Computed values

ordered Hf0.5Zr0.5N in Pmmn, +2% biaxial strain parallel to (001); r²SCAN; atomic volume: 12.1 Å^3/atom
Zr3VTi4Si8 in Pmm2; revPBE; atomic volume: 16.2 Å^3/atom